First-principles data

TiVSn2S8 [P2/m], sheet, 1 layer by HSE06+D3(BJ) -> magnetic moment 0.08 μ_B/atom
CS<sub>3</sub>Te<sub>3</sub>Y<sub>8</sub> [R-3m], neutral Te vacancy (V<sub>Te</sub>), 30 atoms/cell by r²SCAN+SOC -> density of states within about 0.4 eV of the Fermi energy 0.459 states/eV per atom
Ba<sub>2</sub>CaCu<sub>2</sub>O<sub>6</sub>Zn [P4/mmm] by SevenNet-l3i5 (machine-learned potential) -> c<sub>44</sub> 19.01 GPa, ν<sub>VRH</sub> 0.297, polycrystalline longitudinal sound velocity 4.839 km s⁻¹, isotropic aggregate V<sub>S</sub> 2.600 km s⁻¹, Debye temperature (elastic) 342.8 K
LaPdSn [Pnma] by SOGGA -> theoretical band-gap energy 0.00 eV
ruthenium diselenide [C2/m], 2D form, 1 monolayer by HSE06+D3 -> cleaving energy 0.33 J m⁻²
CoNi<sub>3</sub> [Imm2] by r²SCAN -> K<sub>0</sub> 223 GPa
ZrWTi3C5 [R3m], Nb substituting for Zr, 1 in 4 by SOGGA -> density of states within about 0.4 eV of the Fermi energy 0.288 states/eV per atom
CaInNSr<sub>2</sub> [P4/mmm], Pb on the Sr site (Pb<sub>Sr</sub>), site fraction 1/16 by MACE-MPA-0 (machine-learned potential) -> energy of substitution 0.49 eV
ordered Mg<sub>0.5</sub>Cd<sub>0.25</sub>Hg<sub>0.25</sub>Te [Amm2], neutral Mg vacancy (V<sub>Mg</sub>), 32 atoms/cell by LDA (remark: doubtful: the moment doesn't fit the electron count, so bands are partly filled on this k-mesh) -> net μ<sub>spin</sub> per cell 0.646 Bohr magnetons, maximum local spin moment 0.081 Bohr magnetons
Rb2AgBiCl6 [I4/m], (100) surface, 7.3 Å film by GGA-PBEsol -> theoretical band-gap energy 2.73 eV
KCN [Cc], (010) surface, 10.9 Å film by LDA -> CBM depth below vacuum 1.06 eV
CoTa<sub>6</sub>W<sub>5</sub> [Immm] by WC -> density of states within about 0.4 eV of the Fermi energy 0.660 states/eV per atom